Compound	Space group	System	Functional	Harmonic frequency ω [cm-1]
wurtzite GaN	P63mc	Fe on Ga's site next to interstitial H, charge 0, Cs symmetry, local vibrational mode: the 2nd highest of 4, a bend or wag of H across its bond to N	RPBE at r2SCAN's lattice	869